Computed values

1. Y₃Ni₄Ga₄ in #71: DFT-r2SCAN hyperbolic window width ΔE 0.00 eV, chroma 7, L* value 79, red–green coordinate a* 0.00, b* color value (+ yellow, − blue) 7, lowest plasma energy ħω_p over all polarisations 2.78 eV